Relaxed structures from a DFT study of NO on Se's site in free-standing monolayer InSe

They can include metastable forms and reference structures, such as a clean host or a free molecule. Learned potentials proposed many of the starting structures, and made any amorphous part.

A slab (In72NOSe71, charge +1), relaxed in HSE06:
145
Lattice="24.2335 0 0 -12.1167 20.9868 0 0 0 21" pbc="T T F"
Se 20.051 2.239 7.618
Se -2.01 6.002 7.615
Se 0.031 2.317 7.869
Se 8.087 2.333 7.927
Se 12.119 2.334 7.945
Se 16.15 2.33 7.938
Se 6.079 5.847 7.906
Se 14.15 5.826 7.939
Se 2.017 5.893 7.947
Se -4.04 9.333 7.938
Se 4.051 9.346 7.913
Se 8.089 9.33 7.947
Se 16.166 9.317 7.939
Se 0.004 9.365 7.907
Se -6.059 12.822 7.945
Se -2.023 12.845 7.919
Se 2.02 12.835 7.923
Se 6.062 12.823 7.943
Se 10.101 12.814 7.947
Se -8.074 16.315 7.927
Se -4.043 16.325 7.935
Se -0.005 16.326 7.932
Se 4.031 16.318 7.924
Se 8.068 16.303 7.914
Se 12.112 16.296 7.907
Se -6.038 19.809 7.893
Se -2.023 19.823 7.935
Se 2.001 19.814 7.919
Se 6.027 19.799 7.907
Se 4.051 2.343 8.011
Se 10.111 5.829 7.951
Se 18.21 5.81 7.964
Se 12.127 9.321 7.951
Se 14.144 12.814 7.952
Se -10.1 19.807 8.021
Se 10.041 19.792 7.956
In 22.059 3.589 8.58
In 20.116 0.063 9.129
In 2 3.561 9.097
In -0.09 7.03 9.126
In 12.052 20.98 9.091
In 8.085 0 9.183
In 12.117 0 9.19
In 18.233 3.447 9.159
In 6.12 3.544 9.187
In 10.11 3.497 9.201
In 14.145 3.498 9.199
In -3.964 6.97 9.159
In 4.088 7.037 9.172
In 8.098 7.003 9.196
In 12.14 6.99 9.204
In 16.174 6.985 9.192
In -6.054 10.486 9.198
In -2.026 10.518 9.172
In 2.026 10.508 9.172
In 6.068 10.496 9.196
In 10.112 10.484 9.206
In 14.153 10.476 9.204
In -8.07 13.98 9.201
In -4.038 13.991 9.19
In -0.003 13.994 9.183
In 4.035 13.993 9.187
In 8.08 13.981 9.196
In 12.121 13.969 9.197
In 10.086 17.422 9.174
In 14.128 17.409 9.189
In -6.055 17.484 9.184
In -2.02 17.489 9.189
In 2.015 17.49 9.184
In 6.048 17.476 9.174
In -8.011 20.954 9.179
In 4.014 20.981 9.172
O 21.611 3.855 10.487
In 20.139 0.071 11.935
In -0.087 7.005 11.933
In 8.077 0.003 11.985
In 12.121 0.001 11.99
In 16.147 0.001 11.971
In -0.052 0.301 12.028
In 1.736 3.395 12.014
In 18.319 3.443 11.961
In 6.059 3.537 11.976
In 10.098 3.494 12.003
In 14.169 3.494 11.997
In -3.918 6.897 11.96
In 4.057 6.984 11.963
In 8.088 6.995 11.999
In 12.142 6.986 12.006
In 16.189 6.976 11.989
In -6.038 10.466 11.997
In -2.024 10.5 11.971
In 2.024 10.495 11.968
In 6.057 10.483 11.998
In 10.11 10.485 12.006
In 14.158 10.475 12.006
In -8.074 13.992 12.004
In -4.037 13.986 11.99
In -0.002 13.989 11.984
In 4.037 13.992 11.986
In 8.086 13.996 11.999
In 12.122 13.98 12
In -6.061 17.488 11.986
In -2.02 17.489 11.988
In 2.021 17.492 11.984
In 6.059 17.484 11.969
In 10.117 17.474 11.964
In 14.103 17.465 11.978
In -8.029 20.963 11.967
In -1.878 3.418 12.29
N -0.025 2.348 12.404
Se 3.923 2.355 13.082
Se 1.958 5.772 13.093
Se -10.173 19.909 13.077
Se 10.115 19.901 13.09
Se 8.041 2.333 13.243
Se 12.127 2.332 13.243
Se 16.222 2.332 13.203
Se 18.246 5.789 13.175
Se -4.006 9.27 13.202
Se 0.006 9.316 13.203
Se 4.023 9.298 13.234
Se -6.053 12.816 13.243
Se -2.018 12.822 13.242
Se 2.02 12.817 13.235
Se 6.059 12.824 13.239
Se -4.048 16.327 13.239
Se 0 16.323 13.237
Se 4.046 16.326 13.235
Se -8.096 16.353 13.244
Se 8.094 16.35 13.236
Se -2.028 19.827 13.239
Se 2.023 19.821 13.242
Se 6.07 19.821 13.205
Se 6.048 5.835 13.26
Se 10.103 5.826 13.251
Se 14.168 5.822 13.254
Se 8.079 9.323 13.252
Se 12.129 9.32 13.258
Se 16.178 9.304 13.255
Se 10.101 12.825 13.253
Se 14.143 12.821 13.251
Se 12.108 16.328 13.262
Se -6.059 19.822 13.261
Se 20.242 2.262 13.383
Se -1.934 5.826 13.385

A slab (In72NOSe71, charge +1), relaxed in HSE06:
145
Lattice="24.2335 0 0 -12.1167 20.9868 0 0 0 21" pbc="T T F"
Se 0.106 2.44 7.307
Se 19.868 2.283 7.401
Se 2.105 5.978 7.602
Se -2.089 6.073 7.573
Se 18.084 5.88 7.82
Se -0.008 9.438 7.776
Se 4.096 2.172 7.926
Se 16.066 2.333 7.916
Se 6.087 5.814 7.902
Se 14.086 5.854 7.939
Se -4.105 9.434 7.863
Se 4.085 9.402 7.882
Se 2.021 12.889 7.92
Se 1.954 19.82 7.946
Se 5.99 19.81 7.866
Se 8.064 2.29 8.014
Se 12.068 2.332 7.965
In 22.047 3.552 8.021
Se 10.09 5.831 7.973
Se 8.102 9.366 7.971
Se 12.11 9.378 8.007
Se 16.108 9.398 7.969
Se -2.066 12.902 7.951
Se 6.11 12.907 7.987
Se -0.044 16.353 7.989
Se 4.044 16.353 7.969
Se 8.171 16.455 8.042
Se -2.099 19.82 8.035
Se -6.132 12.932 8.058
Se 10.133 12.914 8.064
Se 14.117 12.928 8.116
Se -4.136 16.384 8.118
Se 12.176 16.486 8.182
Se -6.218 19.816 8.163
Se -8.204 16.501 8.274
Se 10.227 20.137 8.337
In 2.042 3.627 8.751
In 0.046 7.05 8.891
In 18.15 3.521 9.021
In 20.12 7.061 9.011
In 20.045 0.17 9.052
In 4.056 7.041 9.072
In -2.032 10.529 9.109
In 2.021 10.53 9.108
In 12.076 0.007 9.231
In 6.037 3.498 9.187
In 10.075 3.502 9.243
In 14.082 3.519 9.197
In 8.073 7.015 9.2
In 12.094 7.023 9.23
In 16.105 7.034 9.166
In 6.079 10.549 9.201
In 18.137 10.549 9.218
In -0.01 14.009 9.207
In 4.041 14.02 9.212
In 2.003 17.5 9.219
In 6.058 17.537 9.218
In 3.995 20.978 9.16
In 10.095 10.54 9.264
In 14.113 10.542 9.283
In -4.06 14.019 9.295
In 8.101 14.093 9.279
In -2.042 17.498 9.299
In -4.105 20.972 9.315
In -8.112 14.077 9.394
In 12.102 14.088 9.376
In 10.127 17.654 9.384
In -0.519 1.175 9.5
In -6.093 17.534 9.483
In 4.105 0.13 9.618
In 14.041 17.454 9.741
Se -10.608 20.205 9.669
O 22.167 2.644 9.881
In 1.853 3.227 11.514
N 0.072 1.868 11.577
In 0.053 6.903 11.678
In 18.292 3.457 11.839
In 20.229 6.867 11.794
In 20.137 0.028 11.853
In 22.472 3.035 11.886
In 3.976 6.885 11.873
In -1.994 10.421 11.905
In 2.01 10.44 11.907
In 12.15 0 12.029
In 5.974 3.485 11.992
In 10.078 3.495 12.043
In 14.148 3.498 11.992
In 8.052 6.984 12
In 12.11 6.989 12.031
In 16.162 6.97 11.965
In 18.214 10.417 12.015
In 6.034 10.458 12
In 0.015 13.951 12.007
In 4.034 13.967 12.01
In 2.036 17.477 12.019
In 6.07 17.485 12.019
In 4.071 20.96 11.961
In 10.084 10.486 12.063
In 14.142 10.474 12.082
In -4.001 13.935 12.091
In 8.071 14.002 12.082
In -1.981 17.466 12.097
In -3.998 20.96 12.123
In -8.032 13.947 12.196
In 12.116 13.996 12.186
In 10.149 17.443 12.16
In -11.696 20.864 12.244
In -6.002 17.463 12.287
In -7.849 20.964 12.384
In 14.206 17.36 12.519
Se -1.899 5.507 12.787
Se 1.91 5.549 12.924
Se 16.258 2.344 13.137
Se 18.241 5.767 13.117
Se -3.961 9.153 13.141
Se 0.007 9.15 13.077
Se 10.216 19.946 13.063
Se 20.319 2.297 13.179
Se 3.805 2.44 13.188
Se 5.992 5.822 13.209
Se 3.985 9.214 13.157
Se 2.024 12.739 13.227
Se 6.111 19.834 13.242
Se 12.133 2.339 13.272
Se 8.011 2.354 13.281
Se 10.072 5.833 13.275
Se 14.159 5.821 13.254
Se 8.045 9.302 13.273
Se 12.107 9.309 13.31
Se 16.189 9.27 13.272
Se -5.991 12.712 13.346
Se -1.968 12.706 13.252
Se 6.037 12.788 13.274
Se 0.05 16.273 13.294
Se 4.055 16.304 13.265
Se 8.062 16.344 13.347
Se -1.948 19.815 13.334
Se 2.068 19.823 13.26
Se 10.065 12.803 13.352
Se 14.144 12.784 13.391
Se -3.944 16.245 13.4
Se -7.943 16.205 13.611
Se 12.054 16.269 13.585
Se -5.868 19.778 13.602
Se -9.88 19.778 13.693

A slab (In72NOSe71, charge +1), relaxed in HSE06:
145
Lattice="24.2335 0 0 -12.1167 20.9868 0 0 0 21" pbc="T T F"
Se 0.139 2.35 7.421
Se 19.89 2.25 7.517
Se -2.075 5.998 7.668
Se 2.099 5.95 7.684
Se -0.007 9.415 7.82
Se 4.145 2.279 7.866
Se 6.103 5.852 7.931
Se 18.09 5.865 7.872
Se -4.095 9.407 7.897
Se 4.079 9.399 7.929
Se 8.093 2.324 8.012
Se 12.088 2.34 8.001
Se 16.082 2.331 7.985
Se 10.099 5.849 8.006
Se 14.093 5.855 7.982
Se 8.101 9.382 8.01
Se 12.105 9.384 8.038
Se 16.108 9.39 7.996
Se -2.055 12.885 7.967
Se 2.025 12.882 7.964
Se 6.101 12.908 8.04
Se -0.025 16.351 8.012
Se 4.052 16.359 8.037
Se -2.058 19.828 8.032
Se 1.979 19.823 7.998
Se 6.023 19.818 7.983
In 22.103 3.468 8.122
Se -6.129 12.918 8.051
Se 10.118 12.919 8.104
Se 14.1 12.925 8.112
Se -4.102 16.368 8.073
Se 8.155 16.458 8.134
Se -6.12 19.824 8.059
Se -8.197 16.483 8.197
Se 12.117 16.475 8.19
Se 10.245 20.113 8.506
In 2.062 3.587 8.808
Se -10.45 20.176 8.81
In 0.045 7.037 8.954
In 18.158 3.521 9.095
In 4.063 7.039 9.119
In 20.128 7.04 9.059
In -2.03 10.52 9.141
In 20.069 0.172 9.199
In 6.065 3.525 9.194
In 14.09 3.526 9.248
In 8.085 7.033 9.238
In 16.11 7.036 9.207
In 2.014 10.523 9.152
In 6.074 10.547 9.247
In 18.142 10.547 9.232
In -0.014 14.007 9.234
In 4.001 20.981 9.236
In 8.041 0.003 9.287
In 12.089 0.013 9.263
In 10.091 3.517 9.268
In 12.1 7.033 9.266
In 10.095 10.55 9.302
In 14.114 10.552 9.3
In -4.06 14.019 9.282
In 4.034 14.019 9.267
In 8.092 14.081 9.339
In -2.04 17.502 9.291
In 2.001 17.502 9.269
In 6.048 17.536 9.315
In 4.058 0.08 9.353
In -8.119 14.091 9.362
In 12.105 14.098 9.392
In -6.086 17.539 9.382
In -10.177 17.644 9.543
In 10.124 17.616 9.476
In -0.396 1.056 9.655
O 22.236 2.536 9.964
In 1.886 3.216 11.588
N 0.069 1.847 11.745
In 0.055 6.909 11.738
In 20.213 6.881 11.844
In 22.446 3.05 11.933
In 18.269 3.478 11.914
In 3.981 6.887 11.92
In -2.004 10.429 11.938
In 20.059 0.045 11.999
In 5.996 3.499 11.997
In 14.138 3.509 12.043
In 8.056 6.994 12.038
In 16.155 6.985 12.007
In 1.998 10.439 11.952
In 18.203 10.438 12.032
In 6.026 10.457 12.046
In -0.005 13.956 12.034
In 4.025 20.966 12.038
In 4.196 0.011 12.136
In 12.117 0.005 12.063
In 10.079 3.505 12.068
In 12.108 7.001 12.068
In 10.081 10.494 12.102
In 14.138 10.49 12.1
In -4.022 13.955 12.079
In 4.015 13.965 12.065
In 8.054 13.992 12.142
In -2.013 17.475 12.09
In 2.007 17.479 12.07
In 6.039 17.482 12.114
In -4.029 20.975 12.092
In -8.055 13.975 12.163
In 12.109 13.994 12.199
In -6.036 17.484 12.185
In 10.121 17.422 12.253
In 14.139 17.385 12.313
In 0.14 0.042 12.786
Se -1.907 5.512 12.835
Se 1.915 5.546 12.977
Se -0.009 9.159 13.129
Se 3.85 2.397 13.187
Se 16.24 2.354 13.207
Se 5.999 5.82 13.245
Se 18.229 5.789 13.18
Se -3.977 9.174 13.177
Se 3.975 9.215 13.204
Se 12.12 2.343 13.311
Se 20.306 2.335 13.27
Se 8.013 2.351 13.289
Se 10.074 5.839 13.311
Se 14.154 5.835 13.298
Se 8.044 9.31 13.317
Se 12.111 9.323 13.341
Se 16.183 9.292 13.297
Se -6.018 12.748 13.336
Se -2.001 12.724 13.267
Se 1.996 12.741 13.269
Se 6.018 12.782 13.33
Se 0.003 16.28 13.317
Se 4.014 16.297 13.334
Se -2.002 19.82 13.336
Se 2.018 19.823 13.319
Se 10.027 19.893 13.35
Se 10.069 12.811 13.394
Se 14.147 12.803 13.399
Se -4.003 16.276 13.367
Se 8.033 16.325 13.434
Se 6.037 19.829 13.356
Se -8.015 16.281 13.496
Se -5.986 19.815 13.465
Se 12.097 16.286 13.579
Se -9.911 19.802 13.558

A slab (In72NOSe71, net moment 1 μB), relaxed in HSE06:
145
Lattice="24.2335 0 0 -12.1167 20.9868 0 0 0 21" pbc="T T F"
Se 20.061 2.231 7.628
Se -2.004 5.986 7.629
Se 0.053 2.295 7.699
Se 4.036 2.331 7.908
Se 8.075 2.329 7.939
Se 12.118 2.327 7.946
Se 16.159 2.327 7.942
Se 2.02 5.843 7.893
Se 6.067 5.826 7.927
Se 14.15 5.819 7.943
Se -4.038 9.318 7.942
Se 0.009 9.342 7.919
Se 4.05 9.322 7.928
Se 8.088 9.318 7.95
Se 16.166 9.31 7.943
Se -6.059 12.817 7.946
Se -2.02 12.831 7.923
Se 2.024 12.825 7.926
Se 6.066 12.815 7.946
Se 10.105 12.811 7.949
Se -8.083 16.317 7.939
Se -4.041 16.318 7.934
Se -0.001 16.318 7.935
Se 4.035 16.31 7.925
Se 8.082 16.306 7.927
Se 12.118 16.308 7.926
Se -10.103 19.814 7.906
Se -6.053 19.812 7.908
Se -2.021 19.816 7.934
Se 2.009 19.809 7.923
Se 6.045 19.796 7.919
Se 10.08 19.805 7.891
Se 10.107 5.821 7.953
Se 18.21 5.803 7.959
Se 12.127 9.315 7.955
Se 14.143 12.811 7.952
In 22.144 3.532 8.532
In 20.184 0.036 9.114
In 24.208 0.033 9.091
In 1.972 3.493 9.092
In -0.042 6.978 9.116
In 18.256 3.439 9.157
In 6.049 3.495 9.179
In 10.098 3.486 9.201
In 14.147 3.487 9.198
In -3.953 6.946 9.157
In 4.041 6.988 9.171
In 8.083 6.984 9.198
In 12.134 6.981 9.205
In 16.179 6.975 9.193
In -6.049 10.479 9.198
In -2.019 10.498 9.173
In 2.028 10.493 9.176
In 6.064 10.482 9.197
In 10.107 10.481 9.206
In 14.153 10.476 9.204
In -8.073 13.986 9.2
In -4.036 13.986 9.189
In 0.001 13.984 9.184
In 4.04 13.984 9.188
In 8.085 13.982 9.197
In 12.123 13.982 9.197
In -6.059 17.489 9.181
In -2.021 17.483 9.187
In 2.021 17.483 9.184
In 6.057 17.471 9.175
In 10.098 17.483 9.169
In 14.128 17.49 9.177
In -8.075 20.978 9.15
In -4.044 20.978 9.181
In 0.001 20.978 9.19
In 4.031 20.975 9.172
O 21.715 3.778 10.45
In 20.202 0.04 11.927
In -0.012 0.214 11.907
In 1.823 3.395 11.908
In -0.037 6.959 11.93
In -8.085 20.984 11.945
In 18.314 3.438 11.958
In 6.001 3.492 11.977
In 10.088 3.484 12.001
In 14.166 3.484 11.995
In -3.921 6.895 11.959
In 4.016 6.946 11.969
In 8.074 6.979 11.998
In 12.136 6.977 12.005
In 16.191 6.968 11.989
In -6.037 10.464 11.995
In -2.016 10.483 11.969
In 2.026 10.481 11.971
In 6.055 10.472 11.997
In 10.106 10.482 12.005
In 14.156 10.476 12.005
In -8.076 13.997 12
In -4.036 13.982 11.989
In 0.001 13.979 11.984
In 4.041 13.983 11.987
In 8.09 13.995 11.997
In 12.124 13.993 11.997
In -6.066 17.494 11.981
In -2.022 17.484 11.987
In 2.026 17.485 11.984
In 6.067 17.479 11.97
In 10.123 17.525 11.967
In 14.107 17.533 11.975
In -4.052 20.981 11.981
In 0.004 20.979 11.989
In 4.045 20.98 11.969
In -1.886 3.411 12.299
N -0.007 2.331 12.394
Se 3.915 2.336 13.166
Se 8.033 2.328 13.229
Se 12.125 2.324 13.241
Se 16.221 2.327 13.203
Se 1.963 5.734 13.153
Se 6.038 5.812 13.241
Se 18.244 5.784 13.181
Se -4.008 9.265 13.203
Se 0.008 9.291 13.193
Se 4.025 9.283 13.227
Se -6.054 12.812 13.24
Se -2.016 12.811 13.238
Se 2.023 12.809 13.235
Se 6.064 12.817 13.238
Se 14.142 12.82 13.249
Se -4.049 16.322 13.236
Se 0.002 16.316 13.234
Se 4.05 16.319 13.236
Se 8.105 16.348 13.226
Se 12.115 16.34 13.239
Se -8.103 16.354 13.227
Se -6.084 19.829 13.232
Se -2.028 19.82 13.236
Se 2.03 19.816 13.238
Se 6.09 19.822 13.192
Se -10.169 19.917 13.166
Se 10.147 19.91 13.151
Se 10.1 5.818 13.25
Se 14.166 5.815 13.252
Se 8.079 9.313 13.251
Se 12.128 9.315 13.254
Se 16.178 9.3 13.252
Se 10.105 12.823 13.251
Se 20.237 2.251 13.371
Se -1.934 5.821 13.372

A slab (In72NOSe71, net moment 1 μB), relaxed in HSE06:
145
Lattice="24.2335 0 0 -12.1167 20.9868 0 0 0 21" pbc="T T F"
Se 20.054 2.243 7.628
Se -2.011 5.997 7.63
Se 0.047 2.306 7.698
Se 4.03 2.343 7.905
Se 8.068 2.342 7.939
Se 12.111 2.34 7.945
Se 16.152 2.339 7.943
Se 6.06 5.838 7.927
Se 14.143 5.832 7.943
Se 2.013 5.855 7.893
Se -4.045 9.33 7.943
Se 4.044 9.334 7.927
Se 8.081 9.33 7.949
Se 16.159 9.323 7.943
Se 0.002 9.354 7.92
Se -6.066 12.829 7.946
Se -2.026 12.843 7.922
Se 2.017 12.837 7.926
Se 6.059 12.827 7.946
Se 10.098 12.824 7.949
Se -8.089 16.329 7.939
Se -4.048 16.33 7.934
Se -0.008 16.33 7.935
Se 4.029 16.322 7.926
Se 8.076 16.318 7.928
Se 12.112 16.321 7.927
Se -10.109 19.826 7.905
Se -6.06 19.824 7.907
Se -2.028 19.828 7.934
Se 2.002 19.821 7.922
Se 6.038 19.808 7.919
Se 10.074 19.817 7.892
Se 10.101 5.834 7.952
Se 18.203 5.815 7.96
Se 12.12 9.328 7.955
Se 14.136 12.823 7.952
In 22.138 3.542 8.532
In 4.035 0.004 9.149
In 20.177 0.049 9.115
In 24.202 0.045 9.091
In 1.967 3.505 9.091
In -0.049 6.989 9.115
In 8.065 0.003 9.18
In 12.111 0.003 9.189
In 16.14 0 9.173
In 6.041 3.507 9.177
In 10.091 3.499 9.2
In 14.14 3.499 9.198
In 18.249 3.451 9.157
In -3.96 6.958 9.157
In 4.033 7 9.171
In 8.076 6.997 9.197
In 12.127 6.993 9.205
In 16.172 6.988 9.193
In -6.056 10.492 9.198
In -2.026 10.51 9.173
In 2.022 10.505 9.175
In 6.057 10.494 9.197
In 10.101 10.494 9.206
In 14.146 10.488 9.205
In -8.08 13.999 9.2
In -4.043 13.998 9.189
In -0.006 13.996 9.184
In 4.033 13.997 9.188
In 8.078 13.995 9.197
In 12.116 13.995 9.197
In -6.066 17.501 9.18
In -2.028 17.496 9.187
In 2.014 17.495 9.183
In 6.051 17.484 9.175
In 10.092 17.495 9.17
In 14.122 17.502 9.177
O 21.707 3.784 10.449
In 4.025 0.01 11.944
In 20.195 0.052 11.929
In -0.02 0.224 11.907
In 1.817 3.405 11.907
In -0.043 6.972 11.929
In 8.058 0.006 11.98
In 12.114 0.004 11.989
In 16.154 0.004 11.969
In 18.308 3.449 11.959
In 5.994 3.503 11.975
In 10.081 3.496 12
In 14.159 3.497 11.995
In -3.93 6.908 11.959
In 4.009 6.958 11.968
In 8.067 6.991 11.998
In 12.129 6.99 12.005
In 16.184 6.981 11.989
In -6.044 10.477 11.995
In -2.022 10.495 11.969
In 2.02 10.493 11.97
In 6.049 10.483 11.997
In 10.099 10.495 12.005
In 14.149 10.489 12.005
In -8.083 14.009 12
In -4.042 13.995 11.989
In -0.005 13.991 11.984
In 4.035 13.996 11.987
In 8.083 14.008 11.997
In 12.117 14.005 11.998
In -6.072 17.506 11.98
In -2.029 17.497 11.986
In 2.019 17.497 11.984
In 6.06 17.491 11.97
In 10.116 17.537 11.968
In 14.101 17.545 11.975
In -1.892 3.425 12.299
N -0.014 2.342 12.392
Se 3.909 2.348 13.167
Se 8.026 2.34 13.228
Se 12.118 2.337 13.241
Se 16.213 2.339 13.203
Se 1.955 5.745 13.151
Se 6.031 5.824 13.24
Se 10.092 5.83 13.25
Se 18.236 5.796 13.181
Se -4.015 9.277 13.203
Se 0.002 9.303 13.192
Se 4.019 9.294 13.227
Se -6.06 12.825 13.241
Se -2.023 12.823 13.239
Se 2.016 12.821 13.236
Se 6.057 12.828 13.238
Se 14.135 12.832 13.25
Se -4.055 16.334 13.235
Se -0.005 16.328 13.233
Se 4.043 16.331 13.236
Se -8.109 16.367 13.228
Se 8.098 16.36 13.227
Se 12.109 16.352 13.239
Se -6.09 19.841 13.231
Se -2.035 19.832 13.235
Se 2.022 19.828 13.239
Se 6.082 19.834 13.192
Se -10.175 19.929 13.166
Se 10.14 19.922 13.152
Se 14.159 5.827 13.252
Se 8.072 9.324 13.251
Se 12.121 9.327 13.255
Se 16.171 9.312 13.252
Se 10.099 12.835 13.251
Se 20.231 2.264 13.372
Se -1.942 5.834 13.37

A slab (In72NOSe71, charge -1), relaxed in HSE06:
145
Lattice="24.2335 0 0 -12.1167 20.9868 0 0 0 21" pbc="T T F"
Se 20.082 2.244 7.635
Se -2 5.971 7.636
Se 0.036 2.311 7.751
Se 4.027 2.338 7.844
Se -10.109 19.831 7.847
Se 8.069 2.341 7.889
Se 12.117 2.34 7.896
Se 16.164 2.34 7.907
Se 2.011 5.841 7.855
Se 6.055 5.832 7.886
Se 10.102 5.833 7.902
Se 14.151 5.829 7.9
Se 18.215 5.809 7.929
Se -4.04 9.319 7.905
Se 0.005 9.339 7.889
Se 4.045 9.33 7.882
Se 8.083 9.327 7.9
Se 12.124 9.326 7.907
Se 16.164 9.318 7.899
Se -6.065 12.825 7.897
Se -2.024 12.834 7.875
Se 2.02 12.833 7.877
Se 6.063 12.825 7.896
Se 10.102 12.825 7.901
Se 14.137 12.823 7.905
Se -8.09 16.329 7.892
Se -4.046 16.327 7.882
Se -0.004 16.328 7.883
Se 4.035 16.322 7.878
Se 8.081 16.32 7.886
Se 12.114 16.327 7.891
Se -6.064 19.825 7.866
Se -2.025 19.827 7.88
Se 2.012 19.823 7.877
Se 6.051 19.813 7.889
Se 10.086 19.823 7.854
In 22.153 3.535 8.627
In 4.018 0.015 9.111
In 8.062 0.003 9.129
In 12.114 0.002 9.136
In 16.152 0.001 9.136
In 20.203 0.04 9.107
In 24.219 0.018 9.148
In 18.267 3.446 9.14
In 1.998 3.502 9.146
In 6.021 3.489 9.131
In 10.089 3.494 9.148
In -3.945 6.947 9.14
In -0.031 6.97 9.108
In 4.015 6.987 9.129
In 8.069 6.989 9.147
In -2.021 10.499 9.135
In 2.023 10.498 9.131
In 6.055 10.49 9.147
In -4.04 13.995 9.137
In -0.004 13.992 9.132
In 4.036 13.995 9.136
In 8.081 13.998 9.149
In -10.107 17.528 9.135
In -6.067 17.503 9.131
In -2.027 17.495 9.132
In 2.019 17.494 9.132
In 6.058 17.487 9.134
In 10.095 17.518 9.133
In 14.148 3.494 9.154
In 12.13 6.989 9.154
In 16.186 6.981 9.152
In -6.048 10.488 9.154
In 10.101 10.493 9.155
In 14.15 10.488 9.156
In -8.077 14.003 9.151
In 12.12 14.004 9.151
O 21.619 3.823 10.515
In 4.002 0.024 11.915
In 8.053 0.007 11.928
In 12.113 0.003 11.936
In 16.16 0.007 11.932
In 20.21 0.056 11.929
In -0.035 0.349 11.946
In 1.702 3.356 11.942
In 18.344 3.441 11.936
In 5.958 3.484 11.932
In 10.074 3.492 11.947
In -3.904 6.883 11.936
In 3.983 6.939 11.928
In -0.042 6.955 11.926
In 8.058 6.983 11.946
In 16.197 6.974 11.948
In -2.023 10.488 11.931
In 2.02 10.488 11.926
In 6.045 10.479 11.946
In -8.083 14.017 11.95
In -4.041 13.995 11.937
In -0.005 13.989 11.932
In 4.036 13.994 11.935
In 8.085 14.012 11.948
In 12.119 14.017 11.95
In -6.076 17.51 11.93
In -2.03 17.497 11.932
In 2.021 17.496 11.933
In 6.064 17.494 11.929
In -10.135 17.586 11.936
In 10.12 17.57 11.932
In 14.167 3.491 11.951
In 12.13 6.986 11.954
In -6.036 10.473 11.95
In 10.098 10.494 11.953
In 14.153 10.489 11.956
In -1.814 3.381 12.317
N -0.028 2.35 12.561
Se 3.912 2.344 13.149
Se 1.961 5.754 13.143
Se 18.237 5.797 13.15
Se -10.169 19.929 13.149
Se 10.135 19.912 13.148
Se 8.026 2.341 13.173
Se 12.115 2.335 13.188
Se 16.21 2.339 13.164
Se 6.03 5.819 13.185
Se 10.093 5.828 13.196
Se 14.158 5.826 13.203
Se -4.017 9.281 13.164
Se 0.005 9.318 13.157
Se 4.023 9.294 13.178
Se 8.074 9.322 13.197
Se 12.122 9.325 13.201
Se 16.171 9.313 13.203
Se -6.06 12.828 13.189
Se -2.022 12.828 13.189
Se 2.018 12.825 13.185
Se 6.058 12.826 13.186
Se 10.101 12.833 13.199
Se 14.137 12.832 13.198
Se -4.053 16.334 13.182
Se -0.005 16.328 13.179
Se 4.04 16.326 13.186
Se -8.11 16.367 13.176
Se 8.1 16.356 13.18
Se 12.113 16.355 13.189
Se -6.086 19.839 13.177
Se -2.034 19.831 13.181
Se 2.017 19.825 13.188
Se 6.069 19.824 13.16
Se 20.217 2.26 13.365
Se -1.947 5.848 13.363
